Computed values

Nb2Ta5, film, in (101) orientation,, parent-cubic {710} orientation, thickness of about 10 Å, with replacement of the outermost tantalum by tungsten by hybrid DFT (HSE06) -> density of states within about 0.2 eV of the Fermi level 0.743 states/eV per atom
monoclinic ordered CaGa1.5Al0.5 in Cm by HSEsol -> density of states within about 0.2 eV of the Fermi level 0.255 states/eV per atom
orthorhombic Rh3Ta2 in Fdd2, (010) facet, film thickness 6.6 Å by DFT (r2SCAN) -> density of states within about 0.2 eV of the Fermi level 0.887 states/eV per atom
hexagonal CuUGe in P-6m2, (11-20) facet, film thickness 4.1 Å by DFT (PBEsol) -> density of states within about 0.2 eV of the Fermi level 2.511 states/eV per atom, spin polarisation near the Fermi level 60.47 %, largest spin moment on one atom 1.915 μB
monoclinic Nb2PtS6 in C2/m by r²SCAN+D3(BJ) -> density of states within about 0.2 eV of the Fermi level 0.134 states/eV per atom
tetragonal Y5GeTe4 in I4/m by HSEsol -> density of states within about 0.2 eV of the Fermi level 0.441 states/eV per atom
UAsS in P4/nmm, (100) surface, 3.8 Å film by DFT (PBEsol) -> density of states within about 0.2 eV of the Fermi level 1.890 states/eV per atom, spin polarisation near the Fermi level 93.56 %, largest spin moment on one atom 1.054 μB
MnCoGe in Pnma, (001) surface, 10.5 Å film by DFT (r2SCAN) -> density of states within about 0.2 eV of the Fermi level 0.471 states/eV per atom, spin polarisation near the Fermi level 4.64 %, largest spin moment on one atom 3.790 μB
Mg2HfZr3N6 in C2/m, (010) surface, 14.3 Å film by DFT (r2SCAN) -> density of states within about 0.2 eV of the Fermi level 0.325 states/eV per atom
Rh in R-3m by DFT (PBEsol) -> density of states within about 0.2 eV of the Fermi level 1.487 states/eV per atom, mean Fermi velocity 4.102 10⁵ m/s
hexagonal InHf4MgN2 in P-6m2, (11-20) facet, film thickness 8.0 Å by DFT (PBEsol) -> density of states within about 0.2 eV of the Fermi level 0.651 states/eV per atom
In2Ga2PSb3 in R-3m, (11-20) surface, 7.9 Å film by DFT (r2SCAN) (remark: doubtful) -> density of states within about 0.2 eV of the Fermi level 0.288 states/eV per atom